First-principles data

With WC, we obtain for the Ti-Nb-Mo compound Ti$_{5}$Nb$_{5}$Mo$_{2}$ (space group C2/m) a DOS near E$_{F}$ (about ±0.4 eV) of 1.468 states/eV per atom. With HSE06, we obtain for the Pd$_{Ta}$ defect (6-fold site) in Ta$_{4}$AlC$_{3}$ MAX phase (12.5% Pd) a DOS near E$_{F}$ (about ±0.4 eV) of 0.218 states/eV per atom. Calculations on the Ta-Pt-Al compound Ta$_{2}$PtAl$_{3}$ (space group R$\bar{3}$m) with HSE06 yield a DOS near E$_{F}$ (about ±0.4 eV) of 0.362 states/eV per atom. With LDA, we obtain for the Zn$_{Pd}$ defect in Hf-Pd compound HfPd (space group Cmcm) (1 in 12) a DOS near E$_{F}$ (about ±0.4 eV) of 0.800 states/eV per atom.